At the r²SCAN level, the (100) surface of Cd6SSe4Te (space group C2) (12.9 Å film) shows a surface energy per unit area of 0.35 J m-2.

According to SCAN+rVV10, an atomically thin sheet of BiAsSe3 has a calculated maximum gap around the Fermi energy of 0.951 eV and a calculated E_LUMO − E_HOMO of 0.951 eV.